- TiSi2-type TiGe₂: optB88-vdW density of states within about 0.2 eV of the Fermi energy 0.367 states/eV per atom
- SnSi5C6 in P3m1, P substituting for C (site 6 of 6), 1 in 24: GGA-PBEsol a-axis lattice constant 3.172 Å, c lattice constant 15.77 Å, average distance from the impurity site to the 4 nearest atoms 2.268 Å, ΔV/V (per-atom volumes) 2.117 %
- NiPO₃ in C2/m, neutral H interstitial defect, 30-atom cell, from the pure elements: DFT-LDA (remark: not the ground state; doubtful: it includes the strain energy of another functional's geometry) E_form -1.65 eV
- Cu₂WS₂Se₂ in Fmm2, 2D sheet, 1 layer: rSCAN calculated minimum direct band gap 1.844 eV
- Mo₄AlCrN₆ in R3: MS2 density of states within about 0.4 eV of the Fermi energy 0.394 states/eV per atom
- MgZnSi₂O₆ in R3: SevenNet-0 (machine-learned potential) second-order elastic constant C44 54.44 GPa, highest Γ-point phonon frequency of the simulation cell 771.2 cm-1, ν (Hill average) 0.289, longitudinal wave velocity of the polycrystalline aggregate 8.221 km s⁻¹, vt (polycrystal) 4.478 km s⁻¹, θD from the mean sound velocity 709.9 K
- YScInN3, (010) film, about 7 Å thick (on the ordered crystal's own axes), with Ga for the outermost Y: GGA-PBE ionization potential (IP) 4.64 eV
- InAs, (110)-oriented film, about 13 Å thick, with Sb for the outermost As: r²SCAN ionization potential (IP) 4.68 eV